Q: What does PET-OMAD-S (machine-learned potential) give for Au3Ni4In2 in C2/m (-1% biaxial strain in the (001) plane)?
A: The volume per atom is 14.4 A^3/atom.

Q: What does r2SCAN give for MgBeSe2 in P3m1?
A: The volume per atom is 21.6 A^3/atom.

Task: estimate the HSE06 result for CsKNaAs in P-3m1.
Answer: calculated smallest direct gap 0.942 eV

Task: estimate the PBEsol result for Rb2TlPO4 in Imm2.
Answer: average electron effective mass 1.07 m_0

Q: What does r2SCAN-L give for HfRh5 in Cmmm?
A: The D(E) averaged from about 0.2 eV below to about 0.2 eV above EF is 1.149 states/eV per atom.

Q: What does r2SCAN give for YO2 in I4_1/amd?
A: The D(E) averaged from about 0.2 eV below to about 0.2 eV above EF is 2.103 states/eV per atom and the relative energy E_rel (reference: C2/m structure) is 601.6 meV atom⁻¹.

Task: estimate the r2SCAN result for K2FeFCl4 in P4/mmm (remark: not the ground state).
Answer: magnetic moment per atom 0.62 μ_B/atom

Q: What does MACE-MPA-0 (machine-learned potential) give for Y2MnNi4As3 in P-4m2?
A: The E_f is -0.71 eV atom⁻¹.

Task: estimate the PET-OMat-S (machine-learned potential) result for A15 V3Sn.
Answer: lowest optical-branch frequency at the BZ center (negative for an imaginary mode) 79.89 cm⁻¹

Q: What does optB88-vdW give for La2Ni4CuSi3 in P-4m2?
A: The D(E) averaged from about 0.2 eV below to about 0.2 eV above EF is 0.703 states/eV per atom.

Task: estimate the rev-vdW-DF2 result for TlGaSeTe in P-6m2.
Answer: volume per atom 30.5 A^3/atom

Task: estimate the PET-OMAD-S (machine-learned potential) result for KP6 in Pm-3m.
Answer: lowest optical-branch frequency at the BZ center (negative for an imaginary mode) -88.86 cm⁻¹

Q: What does LAK give for InScO3 in R3m (remark: doubtful)?
A: The directional harmonic mean hole mass ⟨1/mh*⟩⁻¹ is 0.806 m_0.

Q: What does r2SCAN give for ZrTaNb in P3m1 (-3.6% biaxial strain in the (0001) plane)?
A: The cell parameter a is 4.584 Å, the lattice constant c is 3.117 Å, the density is 10.69 g/cm³, the average nearest-neighbour interatomic distance is 2.794 Å, the minimum distance from Nb to its nearest neighbors is 2.767 Å and the longest Nb bond length in the first coordination shell is 3.117 Å.

Q: What does AM05 give for Sr3Ga2As4 in C2/m (+1% uniaxial strain along [010], other dimensions held)?
A: The calculated bandgap is 0.00 eV.

Q: What does r2SCAN give for LuAg2 in P6/mmm (on the lattice of LuIn2)?
A: The average nearest-neighbour interatomic distance is 3.028 Å and the average Ag-site bond length (3 nearest neighbors) is 2.877 Å.